DFT results

monoclinic PbBi(OH)Te₂·2H₂O [Cm]
functional: HSE06 with spin-orbit coupling
fraction of the CBM spin texture along a single axis (HSE06): 62 %
CBM spin splitting (HSE06): 22 meV
Eg (HSE06+SOC): 0.81 eV
VB-edge spin splitting Δv from HSE06: 56 meV
HSE06 linear spin-splitting constant α_CBM: 0.77 eV Å
HSE06 overall share of conduction-band-edge spins along a single axis: 61 %

monoclinic TlBiO₂ [Cm]
functional: HSE06 with spin-orbit coupling
fraction of the CBM spin texture along a single axis (HSE06): 94 %
CBM spin splitting (HSE06): 129 meV
Eg (HSE06+SOC): 0.81 eV
VB-edge spin splitting Δv from HSE06: 71 meV
HSE06 linear spin-splitting constant α_CBM: 1.50 eV Å
HSE06 overall share of conduction-band-edge spins along a single axis: 93 %

rhombohedral YBiZrO₅ [R3m]
functional: HSE06 with spin-orbit coupling
fraction of the CBM spin texture along a single axis (HSE06): 50 %
CBM spin splitting (HSE06): 143 meV
Eg (HSE06+SOC): 3.69 eV
VB-edge spin splitting Δv from HSE06: 20 meV
HSE06 linear spin-splitting constant α_CBM: 0.86 eV Å
HSE06 overall share of conduction-band-edge spins along a single axis: 50 %

trigonal Pb₃AsF₃ [P3m1]
functional: HSE06 with spin-orbit coupling
fraction of the CBM spin texture along a single axis (HSE06): 99 %
CBM spin splitting (HSE06): 115 meV
Eg (HSE06+SOC): 0.41 eV
HSE06 VB-edge uniaxial spin fraction: 50 %
VB-edge spin splitting Δv from HSE06: 28 meV
HSE06 linear spin-splitting constant α_VBM: 0.67 eV Å

Bi2SF4 [R3m]
functional: HSE06 with spin-orbit coupling
fraction of the CBM spin texture along a single axis (HSE06): 50 %
CBM spin splitting (HSE06): 6 meV
Eg (HSE06+SOC): 2.59 eV
HSE06 VB-edge uniaxial spin fraction: 50 %
VB-edge spin splitting Δv from HSE06: 23 meV
HSE06 linear spin-splitting constant α_VBM: 0.17 eV Å

orthorhombic cesium lead fluoride [Amm2]
functional: HSE06 with spin-orbit coupling
fraction of the CBM spin texture along a single axis (HSE06): 91 %
CBM spin splitting (HSE06): 391 meV
Eg (HSE06+SOC): 3.47 eV
HSE06 VB-edge uniaxial spin fraction: 54 %
VB-edge spin splitting Δv from HSE06: 42 meV
HSE06 linear spin-splitting constant α_VBM: 0.52 eV Å

rhombohedral LaBi₂Te₄I [R3m]
functional: HSE06 with spin-orbit coupling
fraction of the CBM spin texture along a single axis (HSE06): 50 %
CBM spin splitting (HSE06): 333 meV
Eg (HSE06+SOC): 0.17 eV
HSE06 VB-edge uniaxial spin fraction: 50 %
VB-edge spin splitting Δv from HSE06: 199 meV
HSE06 linear spin-splitting constant α_VBM: 2.12 eV Å

PbGeTeSe [R3m]
functional: HSE06 with spin-orbit coupling
fraction of the CBM spin texture along a single axis (HSE06): 73 %
CBM spin splitting (HSE06): 99 meV
Eg (HSE06+SOC): 0.59 eV
HSE06 VB-edge uniaxial spin fraction: 50 %
VB-edge spin splitting Δv from HSE06: 330 meV
HSE06 linear spin-splitting constant α_VBM: 2.57 eV Å

trigonal BiAuS₂ [P3m1]
functional: HSE06 with spin-orbit coupling
fraction of the CBM spin texture along a single axis (HSE06): 50 %
CBM spin splitting (HSE06): 110 meV
Eg (HSE06+SOC): 0.19 eV
VB-edge spin splitting Δv from HSE06: 196 meV
HSE06 linear spin-splitting constant α_CBM: 2.23 eV Å
HSE06 overall share of conduction-band-edge spins along a single axis: 50 %